Simulation summary

We ran PBE0-D3(BJ)//ωB97X-D3(BJ) on the gas-phase oxidative addition of HCl to RhCl(PF3) to form RhHCl2(PF3) (remark: the same calculation in ωB97M-V missed its lab check on transition metals' reaction enthalpies) and found that its heat of reaction ΔH at 298 K is -117.1 kJ mol⁻¹.

We ran r2SCAN-D4//PBE0-D3(BJ) on the gas-phase reaction ZrCl3(NHtBu) → ZrCl3(NH2) + Me2C=CH2 (remark: not checked against measurements) and found that its heat of reaction at 298 K (ΔH, negative if exothermic) is 77.0 kJ mol⁻¹.

We ran PW6B95-D3(BJ)//ωB97X-D3(BJ) on the gas-phase reaction Ru(EtCp)(dmpd) + SiH(NH2)3 → RuH(dmpd) + Si(NH2)3(cyclo[C(CH2CH3)CHCHCHCH]) (second reactant: a molecular model of a hydride on nitride; surface modeled: silicon nitride; dmpd: 2,4-dimethylpentadienyl) (remark: not checked against measurements) and found that its heat of reaction ΔH at 298 K is 301.9 kJ mol⁻¹.

We ran ωB97M-V//PBE0-D3(BJ) on the gas-phase reaction WOCl3 → WOCl2 + Cl (remark: a ground state's spin is unsure) and found that its ΔH_rxn at 298 K is 358.9 kJ mol⁻¹.

When the gas-phase abstraction SiH3N(CH3)2 + CH3 → SiH2N(CH3)2 + CH4 is calculated with CCSD(T)//ωB97X-D3(BJ), the heat of reaction ΔH at 298 K is -63.0 kJ mol⁻¹.

When the gas-phase reaction MoCp(allyl)(CO)2 + NH3 → MoCp(NH2)(CO)2 + propene is calculated with r2SCAN-D4//PBE0-D3(BJ) (remark: not checked against measurements), the heat of reaction at 298 K (ΔH, negative if exothermic) is 63.1 kJ mol⁻¹.

We ran ωB97M-V//ωB97X-D3(BJ) on the gas-phase silylation ZrCl4 + SiH4 → Zr(SiH3)Cl3 + HCl (remark: not checked against measurements) and found that its heat of reaction ΔH at 298 K is 198.8 kJ mol⁻¹, its free enthalpy of reaction Δ_rG at 100 °C and 1 bar is 190.3 kJ mol⁻¹, its free enthalpy of reaction Δ_rG at 200 °C and 1 bar is 188.3 kJ mol⁻¹, its free enthalpy of reaction Δ_rG at 300 °C and 1 bar is 186.2 kJ mol⁻¹ and its free enthalpy of reaction Δ_rG at 400 °C and 1 bar is 184.0 kJ mol⁻¹.

When the vapor-phase ligand metathesis of In(CH3)3 with AlCl3 giving In(CH3)2Cl and Al(CH3)Cl2 is calculated with PBE0-D3(BJ)//ωB97X-D3(BJ) (remark: not checked against measurements), the heat of reaction ΔH at 298 K is -28.5 kJ mol⁻¹.

We ran r2SCAN-D4//ωB97X-D3(BJ) on the gas-phase oxidative addition Pt(CH3)2(cod) + SiH2Cl2 → PtH(SiHCl2)(CH3)2(cod) (cod: 1,5-cyclooctadiene) (remark: the same calculation in ωB97M-V missed its lab check on transition metals' reaction enthalpies) and found that its heat of reaction ΔH at 298 K is -18.3 kJ mol⁻¹.

We ran PW6B95-D3(BJ)//ωB97X-D3(BJ) on the abstraction reaction Ga(C2H5)3 + OH → Ga(CH3CH)(C2H5)2 + H2O in the gas phase and found that its heat of reaction ΔH at 298 K is -99.6 kJ mol⁻¹.

When the gas-phase reaction InH2F → InH + HF is calculated with r2SCAN-D4//PBE0-D3(BJ) (remark: not checked against measurements), the heat of reaction at 298 K (ΔH, negative if exothermic) is 95.8 kJ mol⁻¹.

When the gas-phase reaction Al(C2H5)2(hfac) → Al(CF2C(O)CHC(CF3)O)(C2H5) + CH3CH2F (hfac: hexafluoroacetylacetonate) is calculated with CCSD(T)//PBE0-D3(BJ) (remark: not checked against measurements), the ΔH_rxn at 298 K is 102.1 kJ mol⁻¹.

We ran RPBE//PBE0-D3(BJ) on the gas-phase reaction CH3C(CH2)NC(CH3)NC(CH3)CH3 → CH3C(CH2)NCCH3 + CH3C(CH3)N (remark: not checked against measurements) and found that its ΔH_rxn at 298 K is 267.1 kJ mol⁻¹.

We ran optB88-vdW//PBE0-D3(BJ) on the gas-phase reaction cyclo[CH2CH2CH2CH2CH2CH2CH2CH2] → cyclo[CH2CH2CH2CH2CH2CH2CH2CH] + H and found that its ΔH_rxn at 298 K is 381.5 kJ mol⁻¹.

When the vapor-phase ligand metathesis of TiBr4 with Al(CH3)2Cl giving TiBr3Cl and Al(CH3)2Br is calculated with PBE0-D3(BJ)//ωB97X-D3(BJ) (remark: not checked against measurements), the heat of reaction ΔH at 298 K is 1.0 kJ mol⁻¹.

We ran PBE0-D3(BJ) on the gas-phase reaction Ti(OMe)4 + H2O → Ti(OH)(OMe)3 + MeOH (remark: not checked against measurements) and found that its heat of reaction at 298 K (ΔH, negative if exothermic) is 11.2 kJ mol⁻¹ and its entropy of reaction at 298 K and 1 bar is 25 J/(mol K).

We ran r2SCAN-D4//PBE0-D3(BJ) on the gas-phase reaction ZrCp2(OiPr)2 → ZrCp2H(OiPr) + Me2CO (remark: not checked against measurements) and found that its heat of reaction at 298 K (ΔH, negative if exothermic) is 179.4 kJ mol⁻¹.

When the gas-phase reaction Al(Me-amd)(C2H5)2 → AlH(Me-amd)(C2H5) + C2H4 (Me-amd: N,N'-dimethylacetamidinate) is calculated with RPBE//PBE0-D3(BJ) (remark: the same calculation in ωB97M-V missed its lab check), the ΔH_rxn at 298 K is 93.2 kJ mol⁻¹.

We ran PW6B95-D3(BJ)//ωB97X-D3(BJ) on the gas-phase oxidative addition of SiH2Cl2 to Co(CO)2(NO) to form CoH(SiHCl2)(CO)2(NO) (remark: the same calculation in ωB97M-V missed its lab check on transition metals' reaction enthalpies; spin-contaminated; the bond is only partly broken in the product) and found that its heat of reaction ΔH at 298 K is -43.2 kJ mol⁻¹.

When the gas-phase oxidative addition RhH(CO)3 + H2 → RhH3(CO)3 is calculated with PBE0-D3(BJ)//ωB97X-D3(BJ) (remark: the same calculation in ωB97M-V missed its lab check on transition metals' reaction enthalpies), the heat of reaction ΔH at 298 K is -17.3 kJ mol⁻¹.

When the gas-phase reaction CH3C(CH2)OH → CH3CCH + H2O is calculated with ωB97M(2)//PBE0-D3(BJ) (remark: not checked against measurements), the ΔH_rxn at 298 K is 117.7 kJ mol⁻¹.

We ran PBE0-D3(BJ) on the gas-phase reaction WCl6 + NH3 → WCl5(NH2) + HCl (remark: not checked against measurements) and found that its heat of reaction at 298 K (ΔH, negative if exothermic) is 5.6 kJ mol⁻¹ and its entropy of reaction at 298 K and 1 bar is 13 J/(mol K).

We ran ωB97M(2)//PBE0-D3(BJ) on the gas-phase reaction Ti(NMe2)3(NiPr2) → TiH(NMe2)3 + iPrN=CMe2 (remark: not checked against measurements) and found that its heat of reaction at 298 K (ΔH, negative if exothermic) is 168.7 kJ mol⁻¹.

When the gas-phase ligand exchange Ta((CH3)3CN)(N(CH3)2)3 + Si2H6 → TaH((CH3)3CN)(N(CH3)2)2 + CH3N(CH3)SiH2SiH3 is calculated with PBE0-D3(BJ)//ωB97X-D3(BJ) (remark: not checked against measurements), the heat of reaction ΔH at 298 K is 51.6 kJ mol⁻¹.

When the gas-phase reaction Ru(acac)3 → Ru(acac)2 + acac (acac: acetylacetonate) is calculated with r2SCAN-D4//PBE0-D3(BJ) (remark: not checked against measurements), the ΔH_rxn at 298 K is 325.0 kJ mol⁻¹.

When the addition WO2Cl2(g) + NH3(g) → W(NH2O)(OH)Cl2(g) is calculated with CCSD(T)//ωB97X-D3(BJ) (remark: not checked against measurements; strong spin-orbit coupling is left out), the heat of reaction ΔH at 298 K is 311.1 kJ mol⁻¹.

We ran PBE0-D3(BJ)//ωB97X-D3(BJ) on the gas-phase reaction SiBr4 + HI → SiBr3I + HBr and found that its heat of reaction ΔH at 298 K is 8.4 kJ mol⁻¹.

When the gas-phase silylation AlH(CH3)2 + Si2H6 → AlH(SiH3)(CH3) + SiH3CH3 is calculated with CCSD(T)//ωB97X-D3(BJ) (remark: not checked against measurements), the heat of reaction ΔH at 298 K is 0.9 kJ mol⁻¹.

We ran PBE0-D3(BJ) on the gas-phase reaction GeH3(NCO) → GeH2 + HNCO (remark: not checked against measurements) and found that its heat of reaction at 298 K (ΔH, negative if exothermic) is 189.1 kJ mol⁻¹ and its entropy of reaction at 298 K and 1 bar is 141 J/(mol K).

When the gas-phase reaction InMe2Cl + NH3 → InMeCl(NH2) + CH4 is calculated with CCSD(T)//PBE0-D3(BJ) (remark: not checked against measurements), the heat of reaction at 298 K (ΔH, negative if exothermic) is -31.4 kJ mol⁻¹.

When the gas-phase reaction P(NiPr2)3 → P(NHiPr)(NiPr2)2 + propene is calculated with ωB97M-V//PBE0-D3(BJ) (remark: not checked against measurements), the heat of reaction at 298 K (ΔH, negative if exothermic) is 43.8 kJ mol⁻¹, the reaction Gibbs energy, Δ_rG, at T = 298 K and p = 1 bar is -19 kJ mol⁻¹, the reaction Gibbs energy, Δ_rG, at T = 500 K and p = 1 bar is -61 kJ mol⁻¹ and the reaction Gibbs energy, Δ_rG, at T = 700 K and p = 1 bar is -102 kJ mol⁻¹.

We ran r2SCAN-D4//ωB97X-D3(BJ) on the gas-phase reaction HfCpCl3 + Si(O)(OSiH3)2 → Hf(OSi(OSiH3)2(cyclo[CHCHCHCHCH]))Cl3 (second reactant: a molecular model of a silanone, which is an Si=O; surface modeled: silica) (remark: not checked against measurements; the new group bends back onto the metal, which a surface may not allow) and found that its heat of reaction ΔH at 298 K is -226.2 kJ mol⁻¹.